DFT results

Within r2SCAN+rVV10, pentakis(dimethylamido)tantalum adsorbed on a full inhibitor layer of acetic acid (bound by AcOH → C2H3O2* + ½ H2; 5.2 per nm²), less one molecule per cell, on bare c-TaN(100) (distorted) (1.54 nm² of surface per supercell) (remark: the ideal slab's distortion is peculiar to this cell) is found to have a shortest distance from the molecule's H to the surface's Ta of 2.75 Å, a height of the precursor's Ta above the undisturbed layer's top heavy atom of 1.9 Å and a net Bader charge of the adsorbed molecule of 0.00 e.
H2 adsorbed on amorphous Ta2O5 with 4.7 OH per nm², carrying the product of O-H* + Ru(acac)2(CO)2 → O-Ru(acac)(CO)2* + Hacac (1.27 nm² of surface per supercell) was studied in r2SCAN+rVV10 (remark: one patch of a glass that a learned potential made; the precursor's own reaction is doubtful; the reference surface relaxed to a lower form; the slab has a lower form), where its shortest distance from the molecule's H to the surface's Ta equals 3.40 Å and its net Bader charge of the adsorbed molecule equals 0.00 e.